Simulation summary

According to r²SCAN, AgNi2Te3 (P-3m1) has a reflectance at 450 nm of 52 %, a reflectance at 550 nm of 57 %, a reflectance at 633 nm of 58 % and a reflectance at 650 nm of 59 %.
According to r²SCAN, Hf3ZrCo2 (Fmm2) has an unscreened plasma frequency of 2.57 eV, an RMS Fermi velocity of 2.55 ×10⁵ m/s, an interconnect figure of merit ρλ of 20.1 ×10⁻¹⁶ Ω m², a plasma frequency along the direction where it is lowest of 2.49 eV, a maximum plasma frequency of 2.70 eV and a product of resistivity and electron mean free path along the most favourable axis of 18.6 ×10⁻¹⁶ Ω m².
According to r2SCAN + spin-orbit coupling, Mn3Zr3S8 (R-3m) has a spin magnetisation of 0.14 T.
At the r2SCAN+U level, ZnMnF5 (C2/c) shows a band gap pressure coefficient of -30.2 meV/GPa, a calculated band gap volume deformation potential of 1.93 eV, a calculated volume deformation potential of the minimum direct band gap of 1.65 eV, a normalized volume derivative of the magnetic moment, (V/M)(dM/dV) of 0.11 and a B of 63.9 GPa.
At the r²SCAN level, Ba2Ag3P4 (Ibam) shows a σ_abs/V for a small spherical nanoparticle in water at λ = 400–700 nm of 9.3 μm²/μm³ and a σ_abs/V for a small spherical nanoparticle in water at λ = 700–1350 nm of 6.7 μm²/μm³.
According to r²SCAN, La2TaIr4Si3 (P-4m2) has a Fermi-level DOS projected onto La 5d orbitals (per eV per La atom) of 0.93, a Fermi-level DOS projected onto La 4f orbitals (per eV per La atom) of 0.12, a Fermi-level DOS projected onto Ta 5d orbitals (per eV per Ta atom) of 1.80, a Fermi-level DOS projected onto Ir 5d orbitals (per eV per Ir atom) of 0.37 and a Fermi-level DOS projected onto Si 3p orbitals (per eV per Si atom) of 0.30.
According to r²SCAN, AgPd(SO4)2 (P-1) has an elastic stiffness C11 of 128 GPa, an elastic stiffness C12 of 49.8 GPa, an elastic stiffness C13 of 35.8 GPa, an elastic stiffness C22 of 88.9 GPa, an elastic stiffness C23 of 32.3 GPa and an elastic stiffness C33 of 43.7 GPa.
At the r²SCAN level, GaHfTe (P4/nmm) (remark: metallic, and in good metals electrons carry most of the heat) shows a Pugh's ratio B/G of 1.56, a longitudinal wave velocity of 4.20 km/s, a shear sound velocity of 2.47 km/s, a Debye sound velocity v_D of 2.74 km/s, a Θ_D of 293 K and a minimum lattice contribution to the thermal conductivity of 0.66 W/(m·K).
At the r2SCAN+U shifted to the HSE06 gap level, YCo3O6 (C2/m) shows a refractive index n for 589 nm light polarised normal to (001) of 2.19, a refractive index along the a axis at 589 nm of 2.33 and a refractive index n along [010] at λ = 589 nm of 2.33.
At the r²SCAN level, TiCoIrAl (F-43m) shows a bulk modulus B_0 of 210 GPa.
At the r2SCAN shifted to the HSE06 gap level, CsIrTeO6 (Imma) shows a zero-frequency electronic refractive index of 2.69, an ε_∞ of 7.26, a n at 589 nm of 2.61, a long-wavelength Δn of 0.943, a birefringence Δn at 589 nm of 1.408 and an energy at which direct absorption first reaches 1 per micrometre of 1.42 eV.
According to r²SCAN, the 121Sb Mössbauer effect in CoSbTe (Pmn2_1) has a δ_IS (Sb, rel. to InSb) of -0.62 mm/s, a Sb quadrupole coupling constant of -13.14 mm/s, a V_zz at the Sb nucleus of 30.0 ×10²¹ V/m² and a Sb-site field-gradient asymmetry parameter of 0.10.
At the HSE level, CaY2F8 (P4/mmm) shows a calculated direct gap E_g^dir of 9.23 eV and a calculated E_g (with SOC) of 9.24 eV.
According to r²SCAN, ScHf5Zr2 (Fmm2) has a bulk modulus B_0 of 99 GPa.
At the r²SCAN level, ScCo4Si2 (P42/mnm) shows a σ_abs/V for a small spherical nanoparticle in water at λ = 400–700 nm of 18 μm²/μm³ and a σ_abs/V for a small spherical nanoparticle in water at λ = 700–1350 nm of 4.2 μm²/μm³.
At the r²SCAN level, Mg11Cu4Zn9 (Cmmm) shows a hyperbolic bandwidth of 0.00 eV and an average interband ε₂ between 800 and 2500 nm of 68.
At the r²SCAN level, Rb3BeH5 (I4/mcm) shows a calculated direct gap E_g^dir of 3.89 eV.
According to r²SCAN, Bi2AmO4I (P4/mmm) has a largest local spin moment inside an integration sphere of 5.54 Bohr magnetons.
According to HSE, NaEuHfNbO6 (F-43m) has a calculated band gap of 1.57 eV.
At the r²SCAN level, SrPd3B (Pm-3m) shows a CIE L* of 81, a colour parameter a* of -10, a b* of 11 and a C* of 15.
At the HSE level, K3SbTe3 (P213) shows a calculated band gap of 2.40 eV.
According to r²SCAN, C10H18N2O7Zn (P-1) has an electronic band gap at the r2SCAN level without SOC of 3.92 eV.
According to r²SCAN, MgNiRuGa (Pmmm) has a V/N of 13.3 A^3/atom.
At the r2SCAN + spin-orbit coupling level, RbKTl2Br4 (P2/m) shows a spin-splitting energy ΔE (VB) of 0.00 meV, a valence-band linear Rashba/Dresselhaus spin-splitting coefficient of 0.00 eV Å, a conduction band spin-splitting energy of 0.00 meV and a k-linear conduction-band spin-splitting coefficient of 0.00 eV Å.
At the r2SCAN+rVV10 level, Sr2YSe3 (P-3m1) shows a bulk modulus B_0 of 59 GPa.
According to r2SCAN+rVV10, Ta2NiSe6 (C2/m) has a CIE L* of 67, a colour parameter a* of 0.00, a b* of 3 and a C* of 3.
According to r²SCAN, La2Pd4Al3Ge (P-4m2) has a magnitude of C_Q(Ge) of 28.0 MHz and a frequency of the uppermost Ge NQR line of 4.67 MHz.
According to r2SCAN+rVV10, CaLa2Te3 (P-3m1) has a bare conduction-electron plasma energy E_p of 3.03 eV, a lowest bare plasma energy over all polarisations of 1.53 eV, a lowest plasmon energy ħω_pl of 1.53 eV, a transparency window width above the plasmon energy of 0.00 eV, an opaque-surface solar absorptance α_sol of 62 % and a luminous transmittance of a 10 nm thick film of 74 %.
According to r²SCAN, Zr2MnGa8 (P4/mmm) has a largest local spin moment inside an integration sphere of 2.53 Bohr magnetons.
According to r²SCAN, Ti3Rh2IrGa3 (P-62m) has a CIE L* of 77, a colour parameter a* of -1, a b* of 4 and a C* of 4.
According to r2SCAN+U, Fe2P2O7 (P-1) has an average Bader volume of Fe of 10.5 Å3, an average Bader volume of P of 2.7 Å3 and an average Bader volume of O of 13.9 Å3.
At the HSE level, C8H10N2OS (P-1) shows a calculated band gap of 4.35 eV.